First-principles data

CaSi$_{7}$N$_{10}$ in Pc, No. 7 by r2SCAN meta-GGA => ΔH$_{f}$ -1.28 eV per atom
ordered Zr$_{0.25}$Ti$_{0.75}$As in P3m1, No. 156 by r2SCAN meta-GGA => ΔH$_{f}$ -1.12 eV per atom
TaCo$_{4}$Be$_{3}$ in P4/mmm, No. 123 by r2SCAN meta-GGA => ΔH$_{f}$ -0.20 eV per atom
Y$_{2}$TeS$_{2}$ in Immm, No. 71 by r²SCAN+rVV10 => ΔH$_{f}$ -2.17 eV per atom
α-Cr, without spin polarization by r2SCAN meta-GGA => ΔH$_{f}$ 0.26 eV per atom
Fe$_{2}$Ni$_{9}$Cu in P4/mmm, No. 123 by r2SCAN meta-GGA => ΔH$_{f}$ -0.07 eV per atom
Zn$_{2}$Sb$_{2}$O$_{7}$ in C2/c, No. 15 by HSE06 hybrid DFT => ΔH$_{f}$ -1.33 eV per atom
ordered Hg$_{0.5}$Cd$_{0.5}$Se$_{0.5}$S$_{0.5}$ in R3m, No. 160 by r²SCAN+rVV10 => ΔH$_{f}$ -0.48 eV per atom
Cu$_{3}$GaS$_{4}$ in I$\bar{4}$2m, No. 121 by r2SCAN meta-GGA => ΔH$_{f}$ -0.52 eV per atom
langasite-type Pb$_{3}$Mn$_{3}$(TeO$_{6}$)(PO$_{4}$)$_{2}$ by r²SCAN+U => ΔH$_{f}$ -2.00 eV per atom
ThGeTe in I4/mmm, No. 139 by r2SCAN meta-GGA => ΔH$_{f}$ -1.13 eV per atom
MgRh$_{2}$Sb in Fm$\bar{3}$m, No. 225 by r2SCAN meta-GGA => ΔH$_{f}$ -0.54 eV per atom
AgMg$_{2}$AlSe$_{4}$ in I$\bar{4}$2m, No. 121 by r²SCAN+rVV10 => ΔH$_{f}$ -1.08 eV per atom
Hf$_{2}$Ni$_{3}$Al$_{5}$ in Cmc2$_{1}$, No. 36 by r2SCAN meta-GGA => ΔH$_{f}$ -0.61 eV per atom
Sr$_{10}$MnRu$_{4}$O$_{20}$ in I4/mmm, No. 139 by r2SCAN meta-GGA => ΔH$_{f}$ -2.44 eV per atom
CaO$_{3}$ in Aea2, No. 41 by HSE06 hybrid DFT => ΔH$_{f}$ -1.40 eV per atom
CuSbSe in Pmn21 by optB86b-vdW => ΔH$_{f}$ -0.09 eV per atom
CrB-type LaGa in Cmcm, No. 63 by r2SCAN meta-GGA => ΔH$_{f}$ -0.69 eV per atom
Li5AlH8 in Cmmm by r2SCAN meta-GGA => ΔH$_{f}$ -0.36 eV per atom
KY2CuSe4 in Cmcm by r2SCAN meta-GGA => ΔH$_{f}$ -1.77 eV per atom
spinel Cu2GeO4 in I41/amd by r²SCAN+U => ΔH$_{f}$ -1.27 eV per atom
La3CoSi2 in Pnma by r2SCAN meta-GGA => ΔH$_{f}$ -0.59 eV per atom
AgZnInSe3 in Cm by HSE06+D3 => ΔH$_{f}$ -0.58 eV per atom
CdSnSbP in I2$_{1}$2$_{1}$2$_{1}$, No. 24 by r²SCAN+rVV10 => ΔH$_{f}$ -0.06 eV per atom